Relaxed structures from a DFT study of O on C's site at the Si core of the Frank partial of vacancy type in SiC (P63mc)

They can include metastable forms and reference structures, such as a clean host or a free molecule. Learned potentials proposed many of the starting structures, and made any amorphous part.

The defect in the dipole's cell (C359OSi360), relaxed in r2SCAN:
720
Lattice="15.9459 -19.0004 0.0069 16.0182 19.0004 0.1043 0 0 12.3107" pbc="T T T"
Si 19.462 -8.442 0.048
C 21.244 -9 0.05
Si 24.789 -8.03 0.071
C 19.468 -6.553 0.071
C 14.191 -6.489 0.05
C 24.773 -6.126 0.087
Si 15.974 -5.932 0.068
Si 21.214 -5.881 0.066
C 16.026 -4.061 0.105
C 21.244 -4.013 0.097
C 10.709 -3.707 0.067
Si 17.786 -3.439 0.109
Si 12.547 -3.335 0.104
C 17.869 -1.568 0.149
C 8.99 2.866 0.12
Si 21.254 3.984 0.145
C 10.687 5.608 0.117
Si 7.116 5.746 0.067
C 21.277 5.846 0.106
C 16.01 5.93 0.124
Si 12.456 6.38 0.119
Si 17.771 6.57 0.115
C 7.123 7.656 0.065
C 12.462 8.261 0.097
C 17.767 8.463 0.091
Si 10.654 8.69 0.086
Si 15.99 9.081 0.091
C 10.651 10.579 0.066
C 12.691 -1.51 0.187
Si 10.98 -0.869 0.236
Si 16.129 -0.935 0.16
Si 21.347 -0.921 0.154
C 16.125 0.929 0.193
Si 19.544 1.545 0.221
Si 14.389 1.552 0.208
C 14.295 3.411 0.164
C 19.496 3.415 0.156
Si 10.734 3.748 0.155
Si 16.033 4.057 0.153
C 11.044 0.92 0.295
C 21.282 0.904 0.304
Si 9.223 1.025 0.399
Si 6.354 0.231 1.223
C 4.495 -0.356 1.345
C 25.214 0.454 1.339
C 7.999 -3.316 1.406
C 2.631 -2.9 1.443
Si 4.458 -2.305 1.417
Si 0.79 0.325 1.425
C 16.787 -16.751 1.469
C 18.618 -14.2 1.52
C 13.23 -14.04 1.502
Si 15.028 -13.492 1.514
Si 20.404 -13.521 1.548
C 15.039 -11.571 1.543
C 9.729 -11.099 1.519
Si 13.283 -10.824 1.537
C 7.943 -8.387 1.501
Si 11.51 -8.147 1.539
C 6.164 -5.674 1.476
Si 7.969 -5.223 1.462
Si 24.222 -1.146 1.534
C 30.899 -0.301 1.54
Si 27.178 0.436 1.486
C 6.35 2.287 1.48
Si 2.664 2.877 1.469
C 20.398 -11.589 1.574
Si 18.603 -11 1.562
C 18.592 -9.099 1.581
C 13.262 -8.93 1.555
C 23.912 -8.743 1.601
Si 16.822 -8.461 1.577
Si 22.102 -8.322 1.596
C 16.836 -6.57 1.604
C 22.09 -6.447 1.61
C 11.517 -6.265 1.557
Si 18.597 -5.943 1.614
Si 13.335 -5.832 1.592
Si 23.816 -5.763 1.602
C 18.637 -4.07 1.642
C 13.396 -3.983 1.638
O 23.561 -4.006 1.603
Si 15.178 -3.418 1.65
Si 20.375 -3.409 1.642
Si 9.816 -3.01 1.609
C 29.147 -2.942 1.564
Si 26.063 -2.469 1.592
C 27.358 2.501 1.565
Si 29.18 3.015 1.577
Si 8.038 3.308 1.633
Si 23.883 3.796 1.574
C 8.028 5.221 1.619
C 23.933 5.644 1.588
Si 25.756 6.001 1.604
Si 9.775 6.1 1.647
Si 20.417 6.505 1.642
C 9.792 7.988 1.628
Si 7.977 8.372 1.606
C 15.12 8.425 1.634
C 20.417 8.389 1.621
Si 23.993 8.723 1.608
Si 13.327 8.948 1.631
Si 18.655 9.077 1.625
C 13.315 10.846 1.607
C 18.641 10.976 1.606
Si 11.51 11.313 1.601
Si 22.201 11.416 1.602
Si 16.857 11.636 1.603
C 11.496 13.222 1.588
C 16.842 13.557 1.582
Si 13.23 14.102 1.58
Si 18.639 14.176 1.575
Si 14.985 16.754 1.554
C 15.276 -1.554 1.698
C 20.478 -1.554 1.682
Si 13.548 -0.914 1.724
Si 18.721 -0.938 1.693
C 18.695 0.923 1.749
Si 16.958 1.562 1.731
C 11.68 3.323 1.706
C 22.097 3.35 1.688
C 16.897 3.437 1.695
Si 13.41 3.993 1.697
Si 18.645 4.052 1.69
C 13.37 5.845 1.663
C 18.642 5.928 1.657
Si 15.125 6.539 1.658
C 9.95 -1.178 1.804
C 13.569 0.928 1.757
Si 11.828 1.508 1.809
Si 22.176 1.504 1.886
C 8.765 -0.068 2.048
C 7.283 -0.558 2.611
Si 24.471 1.273 2.841
Si 7.18 -2.509 2.9
Si 3.567 0.306 2.917
C 14.05 -16.682 3.005
Si 15.875 -16.095 3.013
C 15.915 -14.169 3.048
Si 12.38 -13.3 3.045
Si 8.845 -7.849 3.04
C 8.831 -5.949 3.018
Si 5.312 -4.947 3.007
C 5.347 -3.002 2.967
C 1.724 -0.323 2.954
C 3.589 2.239 3
Si 5.404 2.907 3.027
Si 17.712 -13.557 3.063
C 17.715 -11.637 3.094
C 12.382 -11.383 3.071
Si 15.938 -10.972 3.087
Si 21.259 -10.891 3.123
Si 10.635 -10.57 3.061
C 15.931 -9.075 3.109
C 21.244 -9 3.131
C 10.598 -8.677 3.071
Si 14.173 -8.367 3.101
Si 19.462 -8.442 3.128
Si 24.788 -8.033 3.133
C 14.191 -6.489 3.128
C 24.772 -6.132 3.114
Si 15.974 -5.932 3.147
Si 10.658 -5.571 3.095
Si 26.521 -5.248 3.124
C 10.709 -3.707 3.145
Si 28.16 -2.292 3.064
C 23.153 -1.482 3.083
C 28.107 -0.241 3.069
Si 29.976 0.37 3.086
C 24.702 3.092 3.091
Si 26.548 3.317 3.106
C 5.383 4.872 3.08
C 26.601 5.246 3.139
Si 7.116 5.745 3.145
Si 23.076 6.327 3.139
C 7.123 7.656 3.143
C 23.076 8.203 3.146
C 10.651 10.579 3.142
C 21.303 10.846 3.143
C 15.973 10.983 3.146
Si 14.173 11.559 3.143
Si 19.537 11.587 3.141
C 14.148 13.496 3.124
C 19.528 13.507 3.119
Si 15.93 14.193 3.118
C 15.914 16.121 3.098
Si 17.731 16.753 3.085
C 19.468 -6.553 3.15
Si 21.213 -5.881 3.161
C 16.026 -4.061 3.183
C 21.243 -4.013 3.169
Si 17.786 -3.439 3.189
C 26.51 -3.368 3.155
Si 12.547 -3.335 3.182
Si 22.952 -3.33 3.167
C 17.869 -1.568 3.228
Si 16.129 -0.935 3.239
Si 21.349 -0.924 3.221
C 8.99 2.866 3.198
C 14.295 3.411 3.24
C 19.496 3.414 3.233
Si 10.734 3.748 3.232
Si 21.253 3.984 3.222
Si 16.033 4.057 3.231
C 10.687 5.608 3.194
C 21.277 5.846 3.183
C 16.01 5.93 3.201
Si 12.456 6.38 3.197
Si 17.771 6.57 3.192
C 12.462 8.26 3.174
C 17.767 8.463 3.168
Si 10.654 8.69 3.165
Si 21.321 8.955 3.155
Si 15.991 9.081 3.168
C 12.691 -1.51 3.265
Si 10.98 -0.869 3.314
C 16.126 0.929 3.271
Si 19.539 1.543 3.298
Si 14.389 1.552 3.286
C 11.044 0.92 3.373
C 21.274 0.899 3.379
Si 9.223 1.025 3.477
Si 6.355 0.231 4.301
C 4.495 -0.356 4.422
C 25.265 0.452 4.417
C 16.786 -16.751 4.547
Si 7.969 -5.223 4.539
C 7.999 -3.316 4.484
C 2.632 -2.901 4.522
Si 4.458 -2.305 4.495
Si 0.795 0.323 4.504
Si 2.664 2.877 4.547
C 18.618 -14.2 4.598
C 13.233 -14.036 4.58
Si 15.03 -13.489 4.591
Si 20.404 -13.52 4.626
C 15.04 -11.57 4.621
C 9.729 -11.098 4.597
Si 18.603 -11 4.64
Si 13.283 -10.823 4.614
C 13.263 -8.93 4.633
C 7.943 -8.386 4.579
Si 11.51 -8.147 4.616
C 11.517 -6.264 4.634
C 6.164 -5.674 4.553
C 23.843 -3.903 4.65
C 29.12 -2.92 4.637
Si 24.24 -1.114 4.604
C 30.91 -0.302 4.62
Si 27.21 0.537 4.56
C 6.35 2.287 4.558
C 27.366 2.524 4.644
Si 14.978 16.76 4.633
C 20.398 -11.589 4.653
C 18.592 -9.099 4.66
C 23.92 -8.739 4.675
Si 16.823 -8.46 4.656
Si 22.111 -8.312 4.675
C 16.837 -6.57 4.682
C 22.108 -6.443 4.688
Si 18.599 -5.942 4.695
Si 13.335 -5.832 4.67
Si 23.854 -5.722 4.684
C 18.641 -4.069 4.719
C 13.396 -3.983 4.716
Si 15.178 -3.418 4.728
Si 20.386 -3.409 4.727
Si 9.816 -3.01 4.687
Si 25.51 -2.985 4.655
Si 29.19 3.026 4.652
Si 8.038 3.308 4.711
Si 23.882 3.797 4.651
C 8.029 5.22 4.696
C 23.933 5.645 4.666
C 13.371 5.844 4.74
C 18.642 5.929 4.734
Si 25.755 6.002 4.68
Si 9.776 6.099 4.725
Si 15.126 6.538 4.735
Si 20.416 6.506 4.72
C 9.794 7.985 4.706
Si 7.98 8.376 4.682
C 15.121 8.424 4.711
C 20.417 8.389 4.698
Si 23.993 8.723 4.686
Si 13.328 8.945 4.709
Si 18.655 9.077 4.702
C 13.316 10.842 4.684
C 18.641 10.976 4.683
Si 11.51 11.306 4.68
Si 22.201 11.416 4.679
Si 16.857 11.636 4.681
C 11.49 13.215 4.661
C 16.842 13.557 4.66
Si 13.216 14.104 4.653
Si 18.639 14.175 4.653
C 15.276 -1.554 4.776
C 20.489 -1.553 4.758
Si 13.549 -0.914 4.802
Si 18.728 -0.939 4.771
C 13.569 0.928 4.835
C 18.695 0.924 4.828
Si 16.959 1.562 4.809
C 11.68 3.323 4.783
C 16.897 3.437 4.773
C 22.096 3.351 4.764
Si 13.41 3.992 4.774
Si 18.644 4.053 4.767
C 9.951 -1.178 4.882
Si 11.828 1.508 4.886
Si 22.178 1.505 4.953
C 8.765 -0.068 5.125
C 7.283 -0.558 5.689
Si 24.486 1.272 5.91
C 5.348 -3.003 6.045
Si 7.181 -2.509 5.978
C 1.725 -0.323 6.033
Si 3.568 0.305 5.996
C 14.043 -16.691 6.083
Si 15.874 -16.099 6.091
C 15.913 -14.172 6.125
Si 17.711 -13.558 6.14
Si 12.382 -13.298 6.123
C 12.382 -11.383 6.149
Si 10.635 -10.569 6.138
C 10.598 -8.677 6.149
Si 8.845 -7.849 6.118
C 8.831 -5.949 6.096
Si 5.312 -4.947 6.085
C 28.068 -0.269 6.123
C 3.588 2.238 6.077
Si 5.404 2.908 6.105
C 17.715 -11.638 6.172
Si 15.939 -10.971 6.165
Si 21.261 -10.889 6.2
C 15.931 -9.075 6.187
C 21.248 -8.999 6.208
Si 14.173 -8.367 6.179
Si 19.467 -8.439 6.205
Si 24.798 -8.042 6.219
C 14.192 -6.488 6.206
C 19.475 -6.55 6.228
C 24.796 -6.17 6.213
Si 15.976 -5.931 6.225
Si 21.228 -5.872 6.233
Si 10.659 -5.571 6.173
Si 26.525 -5.263 6.207
C 21.253 -4.006 6.249
C 10.709 -3.707 6.223
Si 22.989 -3.317 6.21
C 26.488 -3.336 6.202
Si 28.168 -2.327 6.169
C 23.158 -1.428 6.177
Si 29.968 0.354 6.151
C 24.703 3.091 6.168
Si 26.548 3.326 6.189
C 5.383 4.872 6.158
C 26.602 5.249 6.217
Si 7.117 5.747 6.222
Si 23.076 6.327 6.216
C 7.125 7.657 6.219
C 23.076 8.203 6.223
C 17.767 8.463 6.245
Si 10.66 8.683 6.243
Si 21.321 8.955 6.233
Si 15.991 9.08 6.246
C 10.661 10.565 6.22
C 21.303 10.846 6.221
C 15.972 10.982 6.224
Si 14.173 11.558 6.219
Si 19.537 11.587 6.218
C 14.144 13.497 6.198
C 19.529 13.507 6.197
Si 15.928 14.191 6.195
C 15.909 16.119 6.175
Si 17.731 16.751 6.162
C 16.028 -4.061 6.261
Si 17.79 -3.439 6.267
Si 12.547 -3.335 6.26
C 17.873 -1.567 6.305
C 12.691 -1.51 6.343
Si 16.132 -0.935 6.316
Si 21.36 -0.915 6.302
C 16.125 0.929 6.348
C 8.99 2.866 6.276
C 14.295 3.411 6.318
C 19.495 3.418 6.31
Si 10.734 3.747 6.31
Si 21.252 3.985 6.299
Si 16.033 4.057 6.308
C 10.688 5.607 6.272
C 21.277 5.847 6.26
C 16.01 5.93 6.278
Si 12.458 6.377 6.275
Si 17.771 6.57 6.27
C 12.467 8.255 6.252
Si 10.98 -0.869 6.392
Si 19.541 1.548 6.375
Si 14.389 1.551 6.363
C 11.044 0.92 6.45
C 21.277 0.911 6.453
Si 9.223 1.025 6.555
Si 6.355 0.231 7.379
C 4.496 -0.356 7.5
C 25.263 0.458 7.504
C 16.784 -16.753 7.625
C 6.165 -5.674 7.631
Si 7.969 -5.223 7.617
C 7.999 -3.316 7.561
C 2.633 -2.901 7.598
Si 4.459 -2.306 7.572
Si 0.792 0.323 7.581
Si 27.194 0.528 7.637
C 6.35 2.287 7.635
Si 2.664 2.876 7.625
C 18.617 -14.2 7.676
C 13.233 -14.037 7.657
Si 15.03 -13.49 7.669
Si 20.405 -13.52 7.704
C 15.039 -11.57 7.698
C 20.399 -11.589 7.73
C 9.729 -11.098 7.674
Si 18.604 -11 7.717
Si 13.283 -10.823 7.692
C 18.594 -9.098 7.737
C 13.263 -8.93 7.71
Si 16.824 -8.459 7.733
C 7.943 -8.386 7.656
Si 11.51 -8.147 7.694
C 11.517 -6.264 7.712
Si 13.335 -5.832 7.747
Si 25.501 -2.974 7.745
C 29.109 -2.932 7.72
Si 24.232 -1.103 7.69
C 30.898 -0.306 7.694
C 27.367 2.52 7.719
Si 29.189 3.024 7.731
Si 23.881 3.795 7.73
C 23.933 5.644 7.743
C 11.492 13.217 7.744
C 16.841 13.556 7.737
Si 13.219 14.094 7.735
Si 18.639 14.175 7.731
Si 14.975 16.755 7.709
C 23.922 -8.747 7.756
Si 22.115 -8.31 7.751
C 16.84 -6.569 7.759
C 22.114 -6.441 7.766
Si 18.603 -5.94 7.769
Si 23.863 -5.715 7.756
C 18.646 -4.067 7.798
C 13.396 -3.983 7.794
C 23.844 -3.895 7.752
Si 15.179 -3.418 7.805
Si 20.395 -3.407 7.797
Si 9.816 -3.01 7.765
C 20.492 -1.549 7.836
Si 18.732 -0.938 7.848
Si 8.038 3.308 7.788
C 22.095 3.354 7.843
Si 18.643 4.054 7.845
C 8.029 5.221 7.774
C 13.372 5.842 7.818
C 18.641 5.93 7.813
Si 25.755 6.003 7.758
Si 9.777 6.098 7.802
Si 15.126 6.538 7.813
Si 20.416 6.506 7.797
C 9.796 7.983 7.784
Si 7.981 8.373 7.761
C 15.122 8.424 7.789
C 20.417 8.389 7.776
Si 23.993 8.723 7.764
Si 13.329 8.944 7.786
Si 18.655 9.077 7.78
C 13.317 10.843 7.763
C 18.64 10.975 7.761
Si 11.51 11.302 7.757
Si 22.201 11.416 7.757
Si 16.857 11.635 7.759
C 15.277 -1.554 7.853
Si 13.549 -0.914 7.88
C 13.569 0.928 7.912
C 18.696 0.925 7.904
Si 16.959 1.562 7.886
C 11.68 3.323 7.861
C 16.897 3.438 7.851
Si 13.411 3.991 7.852
C 9.95 -1.178 7.96
Si 11.829 1.508 7.964
Si 22.172 1.508 8.033
C 8.765 -0.068 8.203
C 7.284 -0.558 8.766
Si 24.482 1.271 8.995
C 5.348 -3.003 9.122
Si 7.181 -2.509 9.055
C 1.724 -0.324 9.109
Si 3.568 0.305 9.072
C 14.043 -16.691 9.161
Si 15.874 -16.1 9.17
C 15.913 -14.173 9.203
Si 17.711 -13.558 9.218
Si 12.381 -13.299 9.201
C 17.714 -11.638 9.249
C 12.382 -11.384 9.226
Si 15.939 -10.972 9.243
Si 10.635 -10.57 9.216
C 10.598 -8.677 9.226
Si 8.845 -7.849 9.195
C 8.831 -5.949 9.174
Si 5.312 -4.947 9.162
C 28.065 -0.269 9.196
Si 29.966 0.355 9.232
C 3.588 2.238 9.155
Si 5.404 2.907 9.182
C 24.701 3.09 9.247
C 5.383 4.872 9.236
C 15.911 16.118 9.248
Si 17.731 16.751 9.238
Si 21.261 -10.888 9.277
C 15.931 -9.075 9.264
C 21.248 -8.999 9.285
Si 14.173 -8.367 9.256
Si 19.467 -8.439 9.281
Si 24.798 -8.041 9.296
C 14.192 -6.488 9.283
C 19.476 -6.549 9.305
C 24.796 -6.169 9.297
Si 15.976 -5.931 9.301
Si 21.228 -5.871 9.305
Si 10.659 -5.571 9.25
Si 26.524 -5.261 9.294
C 16.029 -4.06 9.338
C 21.253 -4.005 9.329
C 10.709 -3.707 9.3
Si 17.79 -3.439 9.342
Si 12.547 -3.335 9.337
Si 22.99 -3.317 9.294
C 26.487 -3.334 9.284
Si 28.168 -2.329 9.262
C 23.155 -1.429 9.268
Si 26.546 3.323 9.269
C 26.601 5.247 9.293
Si 7.117 5.747 9.3
C 21.277 5.847 9.339
Si 23.076 6.328 9.294
Si 17.771 6.571 9.348
C 7.125 7.657 9.299
C 23.076 8.203 9.301
C 12.467 8.255 9.33
C 17.767 8.463 9.324
Si 10.66 8.684 9.32
Si 21.321 8.955 9.311
Si 15.991 9.08 9.324
C 10.661 10.566 9.299
C 21.303 10.846 9.298
C 15.972 10.982 9.302
Si 14.173 11.558 9.298
Si 19.537 11.587 9.296
C 14.144 13.496 9.278
C 19.529 13.507 9.274
Si 15.928 14.191 9.272
C 17.873 -1.567 9.382
C 12.691 -1.51 9.42
Si 16.132 -0.935 9.394
Si 21.358 -0.915 9.382
C 16.126 0.93 9.426
Si 14.39 1.551 9.441
C 8.99 2.866 9.353
C 14.295 3.411 9.397
C 19.494 3.418 9.388
Si 10.734 3.747 9.388
Si 21.252 3.986 9.378
Si 16.034 4.057 9.386
C 10.688 5.607 9.35
C 16.011 5.93 9.357
Si 12.458 6.377 9.352
Si 10.98 -0.869 9.469
C 11.044 0.92 9.528
C 21.273 0.91 9.532
Si 19.54 1.548 9.452
Si 9.223 1.025 9.632
Si 6.355 0.231 10.456
C 7.999 -3.316 10.639
Si 4.458 -2.306 10.65
C 4.495 -0.356 10.578
C 25.263 0.454 10.587
C 16.785 -16.752 10.703
C 13.232 -14.038 10.734
Si 15.03 -13.49 10.747
C 7.943 -8.387 10.734
C 6.164 -5.674 10.709
Si 7.969 -5.223 10.695
C 2.632 -2.901 10.675
Si 0.792 0.323 10.658
Si 27.205 0.532 10.718
C 6.35 2.287 10.713
Si 2.664 2.877 10.702
C 18.617 -14.2 10.753
Si 20.404 -13.52 10.781
C 15.039 -11.57 10.776
C 20.398 -11.589 10.807
C 9.729 -11.099 10.752
Si 18.603 -11 10.794
Si 13.283 -10.824 10.77
C 18.592 -9.099 10.813
C 13.262 -8.93 10.788
C 23.921 -8.737 10.838
Si 16.823 -8.46 10.81
Si 22.111 -8.312 10.827
Si 11.51 -8.147 10.772
C 16.838 -6.57 10.836
C 22.108 -6.442 10.843
C 11.517 -6.264 10.789
Si 18.6 -5.942 10.844
Si 13.335 -5.832 10.824
Si 23.855 -5.721 10.829
Si 9.816 -3.01 10.843
Si 25.51 -2.978 10.836
C 29.125 -2.925 10.799
Si 24.233 -1.109 10.774
C 30.904 -0.304 10.769
C 27.366 2.521 10.796
Si 29.189 3.023 10.811
Si 23.881 3.798 10.807
C 23.932 5.645 10.82
Si 25.755 6 10.837
Si 7.981 8.377 10.841
Si 23.993 8.723 10.841
C 13.316 10.843 10.841
C 18.641 10.976 10.839
Si 11.51 11.308 10.835
Si 22.201 11.416 10.835
Si 16.857 11.636 10.836
C 11.489 13.219 10.828
C 16.842 13.557 10.815
Si 13.218 14.103 10.816
Si 18.639 14.175 10.808
Si 14.98 16.757 10.785
C 18.642 -4.068 10.876
C 13.396 -3.983 10.871
C 23.846 -3.902 10.857
Si 15.178 -3.418 10.882
Si 20.386 -3.408 10.867
C 15.276 -1.554 10.93
C 20.489 -1.55 10.916
Si 18.728 -0.938 10.925
Si 8.038 3.308 10.866
C 11.68 3.323 10.939
C 16.897 3.438 10.929
C 22.095 3.352 10.921
Si 13.411 3.992 10.931
Si 18.644 4.053 10.923
C 8.029 5.22 10.852
C 13.371 5.844 10.897
C 18.642 5.929 10.891
Si 9.776 6.099 10.88
Si 15.126 6.538 10.891
Si 20.417 6.506 10.876
C 9.794 7.986 10.862
C 15.121 8.424 10.868
C 20.417 8.389 10.854
Si 13.328 8.945 10.864
Si 18.655 9.077 10.858
C 9.95 -1.178 11.037
Si 13.549 -0.914 10.957
C 13.569 0.928 10.99
C 18.697 0.924 10.983
Si 11.828 1.508 11.042
Si 16.959 1.562 10.965
Si 22.173 1.504 11.107
C 8.765 -0.068 11.281
C 7.283 -0.558 11.844
Si 7.18 -2.509 12.133
Si 24.476 1.278 12.068
C 14.045 -16.688 12.24
Si 15.874 -16.097 12.249
Si 5.312 -4.947 12.24
C 5.347 -3.002 12.2
C 1.723 -0.323 12.187
Si 3.567 0.306 12.15
C 3.588 2.238 12.232
C 15.914 -14.171 12.281
Si 17.711 -13.558 12.296
Si 12.38 -13.3 12.28
C 17.715 -11.637 12.326
C 12.382 -11.384 12.304
Si 15.938 -10.972 12.32
Si 10.635 -10.57 12.294
C 15.931 -9.075 12.342
C 10.598 -8.677 12.304
Si 14.173 -8.367 12.334
Si 8.845 -7.849 12.273
C 8.831 -5.949 12.252
Si 10.658 -5.571 12.328
C 26.525 -3.352 12.327
Si 22.951 -3.327 12.336
C 28.092 -0.261 12.253
Si 29.967 0.362 12.302
Si 5.404 2.907 12.26
C 24.701 3.094 12.32
C 5.383 4.872 12.313
Si 15.93 14.193 12.35
C 15.914 16.121 12.326
Si 17.731 16.752 12.315
Si 21.259 -10.891 12.354
Si 26.523 -5.239 12.379
Si 28.169 -2.302 12.357
C 23.142 -1.481 12.361
Si 26.548 3.315 12.352
C 26.601 5.245 12.372
Si 23.076 6.327 12.372
C 23.076 8.203 12.379
Si 21.321 8.955 12.389
C 21.303 10.846 12.376
C 15.973 10.983 12.38
Si 14.173 11.559 12.374
Si 19.537 11.587 12.374
C 14.148 13.495 12.353
C 19.528 13.507 12.352
